Simulation summary

Within r2SCAN+U, MnNbVO6 (Cm, monoclinic) is found to have a Mn 3d orbital occupancy per atom of 5.1, an occupied Mn 3d band centre relative to the VBM of -2.60 eV, a Nb 4d orbital occupancy per atom of 2.6, an occupied Nb 4d band centre relative to the VBM of -4.76 eV, a V 3d orbital occupancy per atom of 2.9 and an occupied V 3d band centre relative to the VBM of -4.61 eV.
Rb2Ga2P2S9 (Pmn21) was studied in r2SCAN+rVV10, where its P–S nearest-neighbor distance equals 1.97 Å, its Ga–S nearest-neighbor distance equals 2.21 Å and its Rb–S nearest-neighbor distance equals 3.39 Å.
Within r²SCAN, TbPtGe2 (Immm, orthorhombic) is found to have an unscreened plasma frequency of 3.43 eV, a root mean square (RMS) electron velocity on the Fermi surface of 5.64 ×10⁵ m/s, a ρλ of 25.6 ×10⁻¹⁶ Ω m², a plasma frequency along the direction where it is lowest of 2.44 eV, a largest principal value of ωp of 4.13 eV and a ρλ product along the best axis of 18.7 ×10⁻¹⁶ Ω m².
Within r²SCAN, BaMgSn3 (I-4m2, tetragonal) is found to have a mean ε2 over 800–2500 nm (interband only, no Drude term) of 30.
C10H6Ag2N10O6 (C2/c) was studied in r2SCAN+rVV10, where its density-of-states mass of conduction electrons equals 9.8 m_e, its conduction-band effective DOS at 300 K equals 7.7e+20 per cm³, its energy separation to the next conduction band equals 0.00 eV, its mh* equals 6.9 m_e, its hole DOS effective mass equals 6.1 m_e and its effective density of states in the valence band at 300 K equals 3.8e+20 per cm³.
PtS2 (Pnma, orthorhombic) was studied in r2SCAN shifted to the HSE06 gap, where its n∞ equals 3.84, its high-frequency dielectric constant equals 14.8, its refractive index at a wavelength of 589 nm equals 4.89, its birefringence in the long-wavelength limit equals 0.357, its birefringence value (Δn) at λ = 589 nm equals 0.420 and its direct absorption edge (α = 1 μm⁻¹) equals 1.38 eV.
TaFe4Pd (F-43m, cubic) was studied in r²SCAN, where its Vzz(Ta) equals 0.00 ×10²¹ V/m², its Vzz(Fe) equals -5.76 ×10²¹ V/m², its EFG asymmetry parameter η at the Fe site equals 0.00 and its Vzz(Pd) equals 0.00 ×10²¹ V/m².
Within r²SCAN, Zr4RhGe (I422, tetragonal) is found to have a worst-axis ρ0λ of 36.4 ×10⁻¹⁶ Ω m².